Computed values

At the RPA, on RPBE's structures level, the (110) surface of LiMgAs (F-43m) (sites: 1) shows an adsorption energy of CO in the RPA of -0.20 eV.
According to RPA, on RPBE's structures, the (0001) surface of Ni3In2Se2 (R-3m) has an adsorption energy of CO in the RPA of -0.32 eV.
According to RPA, on RPBE's structures, the (001) surface of Y2Ru5Ga9 (I4/mmm) has an adsorption energy of CO in the RPA of -2.42 eV.
At the RPA, on RPBE's structures level, the (001) surface plane of ZrVSi (P4/nmm) shows an adsorption energy of CO in the RPA of -1.54 eV.
According to RPA, on RPBE's structures, the (121) surface plane of Tm₂AlSi₂ (Immm) has an adsorption energy of CO in the RPA of -0.73 eV.
According to RPA, on RPBE's structures, the (111) surface plane of TaRu₃ (Pm3̄m) has an adsorption energy of CO in the RPA of -1.60 eV.
According to RPA, on RPBE's structures, the (111) surface of L12 ScPt3 (Pm-3m) has an adsorption energy of CO in the RPA of -1.45 eV.
According to RPA, on RPBE's structures, the (112) surface of LaAlGe (I41md) has an adsorption energy of CO in the RPA of -0.34 eV.
At the RPA, on RPBE's structures level, the (0001) surface plane of V₂ZnC MAX phase shows an adsorption energy of CO in the RPA of -1.95 eV.
At the RPA, on RPBE's structures level, the (001) surface plane of Ag₂CdSnTe₄ (I4̄2m) (sites: 1) shows an adsorption energy of CO in the RPA of 0.18 eV.
At the RPA, on RPBE's structures level, the (100) surface plane of HfTi₇N₈ (Fm3̄m) shows an adsorption energy of CO in the RPA of -0.42 eV.
According to RPA, on RPBE's structures, the (10-10) surface of LuRu3B2 (P6/mmm) has an adsorption energy of CO in the RPA of -2.32 eV.
At the RPA, on RPBE's structures level, the (100) surface plane of Ta₂NbPd₃ (Pmma) shows an adsorption energy of CO in the RPA of -1.76 eV.
According to RPA, on RPBE's structures, the (0001) surface plane of NbBS (R3̄m) has an adsorption energy of CO in the RPA of -0.07 eV.
According to RPA, on RPBE's structures, the (001) surface of RuAuBe2 (P4/mmm) has an adsorption energy of CO in the RPA of -1.46 eV.
According to RPA, on RPBE's structures, the (001) surface of AgAu5Ga (P4/mmm) has an adsorption energy of CO in the RPA of -0.06 eV.
At the RPA, on RPBE's structures level, the (110) surface plane of TiNbN₂ (P4/mmm) shows an adsorption energy of CO in the RPA of -0.70 eV.
At the RPA, on RPBE's structures level, the (112) surface plane of CaPd₂P₂ (I4/mmm) (sites: 1) shows an adsorption energy of CO in the RPA of -0.49 eV.
According to RPA, on RPBE's structures, the (110) surface plane of Mg₃Rh₄Sn (Im3̄m) (sites: 2) has an adsorption energy of CO in the RPA of -1.81 eV.
At the RPA, on RPBE's structures level, the (100) surface of Pd4AuB (C2/c) shows an adsorption energy of CO in the RPA of -0.99 eV.
According to RPA, on RPBE's structures, the (0001) surface plane of Hf₂C (P3̄m1) has an adsorption energy of CO in the RPA of -2.44 eV.
According to RPA, on RPBE's structures, the (001) surface plane of Ba₃Al₂Si₂ (Immm) has an adsorption energy of CO in the RPA of -0.28 eV.
At the RPA, on RPBE's structures level, the (0001) surface of V4Al2CN (P-3m1) shows an adsorption energy of CO in the RPA of -2.08 eV.
According to RPA, on RPBE's structures, the (111) surface of L12 LaPd3 (Pm-3m) has an adsorption energy of CO in the RPA of -1.02 eV.
According to RPA, on RPBE's structures, the (110) surface plane of Ta₃Ru₄Cu (Im3̄m) (sites: 2) has an adsorption energy of CO in the RPA of -1.62 eV.
According to RPA, on RPBE's structures, the (101̄1) surface plane of dimolybdenum carbide (P3̄1m) has an adsorption energy of CO in the RPA of -2.01 eV.
According to RPA, on RPBE's structures, the (010) surface plane of HfGaGe (Cmcm) has an adsorption energy of CO in the RPA of -0.92 eV.
At the RPA, on RPBE's structures level, the (112) surface plane of Pd₅GeSb (P4/mmm) shows an adsorption energy of CO in the RPA of -1.09 eV.
According to RPA, on RPBE's structures, the (001) surface of HfCuGeAs (P4/nmm) has an adsorption energy of CO in the RPA of -0.77 eV.
According to RPA, on RPBE's structures, the (10-14) surface of ScZrN2 (R-3m) has an adsorption energy of CO in the RPA of -0.33 eV.
At the RPA, on RPBE's structures level, the (001) surface plane of Hf₂CoCuSn₂ (P4̄m2) (sites: 2) shows an adsorption energy of CO in the RPA of -1.20 eV.
According to RPA, on RPBE's structures, the (0001) surface plane of IrPt₅ (P3̄m1) (sites: 2) has an adsorption energy of CO in the RPA of -1.34 eV.